Simulation summary

[r2SCAN+D3(BJ)] monoclinic C18H10F2N2 (P21/c) (remark: doubtful): harmonic mean of the directional hole effective masses = 6.191 m₀